Computed values

## bare TiN(100) slab, reaction [C7H5O2]* + MoCl5 → Cl* + [C7H5O2]MoCl4* at a full inhibitor layer of benzoic acid (bound by PhCOOH → C7H5O2* + ½ H2; 5.6 per nm²), 1.78 nm² cell, gas at 10 Pa
transition-state theory on optB88-vdW//r2SCAN+rVV10 results
remark: not checked against measurements; each molecule is taken to wait as the bound ion; from a constrained structure, not a true saddle; its electronic state is in doubt; the adsorbed precursor is ionized, so this holds only at about one per cell; the final products' energy is unknown; with estimated vibrations
log10 of the net rate per site in s⁻¹ at 250 °C, for this reaction in the absence of competing ones: -83.9
log10 of the net rate per site in s⁻¹ at 400 °C, for this reaction in the absence of competing ones: -62.9
log10 of the net rate per site in s⁻¹ at 550 °C, for this reaction in the absence of competing ones: -51.4

## amorphous SiO2 with 4.1 OH per nm², reaction O-H* + Cu(dmap)2 → O-Cu(dmap)* + Hdmap (Cu(dmap)2 = bis(1-dimethylamino-2-propoxo)copper) at a full inhibitor layer of (dimethylamino)trimethylsilane (bound by SiMe3(NMe2) + H* → SiC3H9* + C2H7N; 2.8 per nm²), 1.45 nm² cell
HSE06-D3(BJ)//r2SCAN+rVV10 results
remark: not checked against measurements; crowded by its periodic images; one patch of a glass that a learned potential made; the slab has a lower form
reaction barrier from the adsorbed state: 1.96 eV

## OH-terminated amorphous HfO2 (6.7 OH nm⁻²), reaction Hf(NEtMe)4 → HfC12H32N4(H)* (in which the surface's O-H bond parts, with what it took from the surface in brackets; Hf(NEtMe)4 = tetrakis(ethylmethylamido)hafnium) at a full inhibitor layer of acetylacetone (enol) (bound by Hacac + OH* → C5H7O2* + H2O; 3.3 per nm²), 1.19 nm² cell, gas at 10 Pa
transition-state theory on ωB97M-V//r2SCAN+rVV10 results
remark: not checked against measurements; a product has no bond to the surface, and might desorb; crowded by its periodic images; one patch of a glass that a learned potential made; the product can fall back, so it assumes a further step that takes 1 s; with estimated vibrations
log10 of the net rate per site in s⁻¹ at 150 °C, for this reaction in the absence of competing ones: -23.3
log10 of the net rate per site in s⁻¹ at 250 °C, for this reaction in the absence of competing ones: -22.4
log10 of the net rate per site in s⁻¹ at 350 °C, for this reaction in the absence of competing ones: -21.7

## clean Cu(111), Si2Cl6 adsorbed on a full inhibitor layer of aniline (bound by aniline → C6H6N* + ½ H2; 5.4 per nm²), less one molecule per cell,, 1.48 nm² cell, gas at 10 Pa
transition-state theory on r2SCAN+rVV10 results
remark: not checked against measurements; with estimated vibrations
log10 θ_mol,eq (fractional, non-reactive) at 400 °C: -10.6

## amorphous Si3N4 film surface with NH2 and NH site densities of 4.3 and 4.3 nm⁻², respectively, reaction N-H* + Hf(NMe2)4 → N-Hf(NMe2)3* + HNMe2 (Hf(NMe2)4 = tetrakis(dimethylamido)hafnium) at a full inhibitor layer of (3-aminopropyl)triethoxysilane (bound by APTES → SiC9H22NO3* + H*; 1.7 per nm²), 1.16 nm² cell, gas at 10 Pa
transition-state theory on r2SCAN+rVV10 results
remark: not checked against measurements; an unconfirmed saddle; its edge-sharing tetrahedra may be unusually reactive; one patch of a glass that a learned potential made; the reference layer relaxed to a lower form; the slab has a lower form; with estimated vibrations
lg(A/s⁻¹) for the forward reaction of the adsorbed reactant, T = 250 °C: 13.1
lg(k/s⁻¹) for the reaction starting from the adsorbed state, 250 °C: 4.5

## Mo(110), with half a layer of O in threefold hollows (2×1), reaction Hf(NEtMe)4 → C12H31HfN4* + H* (by C-H scission, on the surface's metal atoms; Hf(NEtMe)4 = tetrakis(ethylmethylamido)hafnium), 1.12 nm² cell, gas at 10 Pa
transition-state theory on optB88-vdW//r2SCAN+rVV10 results
remark: r2SCAN+rVV10 missed its lab check on sticking probabilities; assumes that the H is carried off; crowded by its periodic images; other bonds change too; with estimated vibrations
log10 of the net rate per site in s⁻¹ at 150 °C, for this reaction in the absence of competing ones: 4.1
log10 of the net rate per site in s⁻¹ at 250 °C, for this reaction in the absence of competing ones: 4.1
log10 of the net rate per site in s⁻¹ at 350 °C, for this reaction in the absence of competing ones: 4.0
log10 of the net rate per site in s⁻¹ at 450 °C, for this reaction in the absence of competing ones: 4.0

## bare W(110), dimethylbis(methylcyclopentadienyl)hafnium adsorbed on a full inhibitor layer of aniline (bound by aniline → C6H6N* + ½ H2; 2.7 per nm²), 1.48 nm² cell
optB88-vdW//r2SCAN+rVV10 results
remark: not checked against measurements
adsorption energy for molecular (undissociated) adsorption, negative if favorable: -1.03 eV

## model native oxide of W: a-WO3, 4.1 OH nm⁻², reaction Mo(PhEt)2 → C16H19Mo* + H* (by C-H scission; Mo(PhEt)2 = bis(ethylbenzene)molybdenum), 1.46 nm² cell, gas at 10 Pa
transition-state theory on rev-vdW-DF2//r2SCAN+rVV10 results
remark: this method missed its lab check on sticking probabilities; a by-product's leaving isn't counted; a lower path may exist; a structure isn't fully relaxed; an electron probably moves on adsorption; an upper limit; one patch of a glass that a learned potential made; the adsorbed molecule is an ion; with estimated vibrations
log10 of the net rate per site in s⁻¹ at 150 °C, for this reaction in the absence of competing ones: -28.8
log10 of the net rate per site in s⁻¹ at 250 °C, for this reaction in the absence of competing ones: -22.6
log10 of the net rate per site in s⁻¹ at 350 °C, for this reaction in the absence of competing ones: -19.5
log10 of the net rate per site in s⁻¹ at 450 °C, for this reaction in the absence of competing ones: -17.2

## clean Ru(0001), reaction Ru(tmm)(CO)3 → C7H5O3Ru* + H* (by C-H scission; Ru(tmm)(CO)3 = tricarbonyl(trimethylenemethane)ruthenium) at a full inhibitor layer of p-toluidine (bound by toluidine → C7H8N* + ½ H2; 1.9 per nm²), 1.57 nm² cell, gas at 10 Pa
transition-state theory on rev-vdW-DF2//r2SCAN+rVV10 results
remark: not checked against measurements; the inhibitors move aside, over an unknown barrier; with estimated vibrations
Arrhenius activation energy at 250 °C, relative to the adsorbed state: 1.26 eV
lg(k/s⁻¹) for the reaction starting from the adsorbed state, 250 °C: 0.3
log10 of the reaction probability at 250 °C: -14.1

## dimerized (100) face of Si0.5Ge0.5 (2×1 reconstruction, every dimer atom singly Cl-terminated), reaction SiH3Cl → SiH3* + Cl* (opening one of the surface's Si-Ge bonds), 1.22 nm² cell
HSE06-D3(BJ)//r2SCAN+rVV10 results
remark: r2SCAN+rVV10 missed its lab check on barriers; a lower path may exist; one random arrangement of the alloy
reaction barrier from the adsorbed state: 2.33 eV
energy of the transition state with respect to the separated reactants: 2.07 eV

## wurtzite CoO(0001) with 5.7 bridging OH per nm² (a model of cobalt's native oxide), carrying the product of O-H* + Mo(NtBu)2(NMe2)2 → O-Mo(NtBu)2(NMe2)* + HNMe2, reaction Mo(NtBu)2(NMe2)* + H2 → MoH(NtBu)(NHtBu)(NMe2)*, 1.40 nm² cell
r2SCAN+rVV10 results
remark: not checked against measurements; the reference surface relaxed to a lower form
reaction barrier from the adsorbed state: 0.98 eV
energy of the transition state with respect to the separated reactants: 0.91 eV
reaction energy to the adsorbed products, relative to the separated reactants: -0.32 eV

## OH-terminated amorphous Al2O3 (7.2 OH nm⁻²), reaction SiCl4 → SiCl3* + Cl* (with one of the surface's OH pulled off it and onto the Si in the product's settled form, so that the unit has no bond to the surface), 1.11 nm² cell, gas at 10 Pa
transition-state theory on r2SCAN+rVV10 results
remark: this method missed its lab check on sticking probabilities; a higher saddle may lie on the way; includes a surface proton's move; one patch of a glass that a learned potential made; other bonds change too; the slab has a lower form; with estimated vibrations
lg(A/s⁻¹) for the forward reaction of the adsorbed reactant, T = 250 °C: 12.5
lg(k/s⁻¹) for the reaction starting from the adsorbed state, 250 °C: 10.9

## clean Co(0001), reaction CoCp(CO)2 → Co(C5H5)(CO)* + CO* (CoCp(CO)2 = dicarbonyl(cyclopentadienyl)cobalt) at a full inhibitor layer of (dimethylamino)trimethylsilane (bound by SiMe3(NMe2) → SiC5H14N* + ½ H2; 2.0 per nm²), 1.47 nm² cell
optB88-vdW//r2SCAN+rVV10 results
remark: not checked against measurements; from a constrained structure, not a true saddle
energy of the transition state with respect to the separated reactants: -1.35 eV
reaction barrier from the adsorbed state: 0.28 eV
ΔETS = ETS(with inhibitor) − ETS(without inhibitor), best site on each surface: 0.99 eV

## amorphous MoO3 with 4.1 OH per nm² (a model of molybdenum's native oxide), reaction O-H* + Mo(C6H6)2 → O-Mo(C6H6)(C6H6·H)*, 1.46 nm² cell
HSE06-D3(BJ)//r2SCAN+rVV10 results
remark: r2SCAN+rVV10 missed its lab check on barriers; a higher saddle may lie on the way; a lower path may exist; a structure isn't fully relaxed; an unconfirmed saddle; one patch of a glass that a learned potential made
reaction barrier from the adsorbed state: 1.47 eV
energy of the transition state with respect to the separated reactants: -0.77 eV

## 4H-SiC(0001):H (one Si–H bond per topmost Si), reaction Si-H* + MoCl5 → Si-MoCl4* + HCl, 0.98 nm² cell
HSE06-D3(BJ)//r2SCAN+rVV10 results
remark: r2SCAN+rVV10 missed its lab check on barriers; from a constrained structure, not a true saddle; on the hexagonally stacked one of this polytype's two terraces
reaction barrier from the adsorbed state: 1.54 eV
energy of the transition state with respect to the separated reactants: 0.97 eV